DFT results

Q: What does revPBE give for CoFeCrSi (110) (#216) (t_film = 4.0 Å) (remark: doubtful: it includes the strain energy of another functional's geometry)?
A: The surface energy σ is 2.21 J/m2.